Within r²SCAN on r²SCAN+rVV10 geometries, a surface Ir atom (bonded to 9 Ir, and to Cl of the adsorbate; level with the adsorbate-free surface's top heavy atom; one of 6 alike) beside the adsorbed product of the step TiCl3* → TiCl2* + Cl* (earlier: TiCl4 dissociates at its bond to Cl) on adsorbate-free Ir (111) facet (adsorbate coverage of 0.98 per nm²) (remark: the product may have lower forms) is found to have a Bader charge of Ir (ground state) of 0.06 e, a Bader charge of Ir (with the core hole, counting its charge) of -0.10 e and a range of the initial-state Ir 4f7/2 shifts over the like atoms (highest less lowest) of 0.12 eV.